r2SCAN+rVV10 run on (0001) face of beta-Si3N4 bearing 6.0 NH2 and 6.0 NH species per square nanometre, surface N atom (bonded to H and Si, and to Hf of the adsorbate; accepting an H bond from N; 0.1 Å above the adsorbate-free surface's top heavy atom) beside the adsorbed product of the step N-H* + HfCp(NMe2)3 → N-Hf(NMe2)3* + CpH, adsorbed at an areal density of 0.67/nm² (remark: the product may have lower forms) finished: bond length d(N-H) = 1.01 Å, bond length d(N-Si) = 1.70 Å, length of the N-Hf bond to the adsorbed species = 2.12 Å, d(H···A) of the H-bond accepted from N = 2.23 Å